Calculated properties

According to MS0, AgCu2Sn2 (P-6m2) has an average volume per atom of 19 Å³ per atom.